Calculated properties

optB86b-vdW predicts that Mo<sub>2</sub>(ClF<sub>6</sub>)(PF<sub>6</sub>)F<sub>12</sub> (space group Fm-3m) has a density of 2.47 g/cm³ and an energy above competing phases of 48 meV/atom. DFT-r2SCAN predicts that Na2Ge2O5 (space group Ima2) has a density of 4.63 g/cm³, an energy above competing phases of 101 meV/atom and a cohesive energy of 4.50 eV/atom. r²SCAN+U+rVV10 predicts that Cu<sub>2</sub>Si<sub>3</sub>O<sub>7</sub> (space group Cmc2<sub>1</sub>) has a density of 3.22 g/cm³ and an energy above competing phases of 73 meV/atom. DFT-r2SCAN predicts that Mg<sub>2</sub>InSbO<sub>6</sub> (space group R3) has a density of 5.65 g/cm³, an energy above competing phases of -3 meV/atom and a cohesive energy of 4.79 eV/atom. Experiment gives Mg2InSbO6 (rhombohedral Mg3TeO6 type, R-3) a density of 5.43 g/cm³ (X-ray density). DFT-r2SCAN gives SrCa<sub>2</sub>F<sub>6</sub> (space group P-3m1) a density of 3.63 g/cm³, an energy above competing phases of 13 meV/atom and a cohesive energy of 5.46 eV/atom. r²SCAN+rVV10 predicts that Cs<sub>3</sub>Sc<sub>8</sub>Hf<sub>4</sub>O<sub>8</sub>N<sub>8</sub> (space group R-3m) has a density of 6.59 g/cm³, a cohesive energy of 6.67 eV/atom and a states at Fermi level of 0.12 per eV per atom. r²SCAN+rVV10 gives BaCu<sub>3</sub>GeO (space group I4/mmm) a density of 7.19 g/cm³, an energy above competing phases of 111 meV/atom, a cohesive energy of 4.46 eV/atom and a states at Fermi level of 0.22 per eV per atom. DFT-r2SCAN gives Ca2Ta8C9 (space group R-3m) a density of 11.38 g/cm³, an energy above competing phases of 54 meV/atom, a cohesive energy of 7.73 eV/atom and a states at Fermi level of 0.31 per eV per atom.